Crystal	Symmetry	System	Functional	Result
HfTiS4	P2/m	+0.75% shear strain between [010] and [001]	GLLB-SC	calculated lowest direct band-gap energy E_dir 0.860 eV
SnGeC6	P-42m	-	HSE06	calculated lowest direct band-gap energy E_dir 1.829 eV
LiPb2O6I	Fm-3m	+3% biaxial strain in the (111) plane	HSE06@PBE	calculated bandgap energy 3.85 eV
Ta3Si3C5	Cm	-	PW91	calculated bandgap energy 0.00 eV
LuAlSe3	C2/m	-	MACE-MPA-0 (machine-learned potential)	volume 24.2 Å3/atom
AlB2-type TaB2	-	-	PBE	DOS within ~0.2 eV of E_F 0.340 states/eV per atom; ⟨v_F⟩ 8.575 10⁵ m/s
In2Ga2AlP5	C2	C2 order	PBEsol+D3(BJ)	calculated bandgap energy 1.27 eV
HfZrBr4Cl4	P2	-1.5% uniaxial strain along [100]	HSE06@PBE	calculated bandgap energy 4.36 eV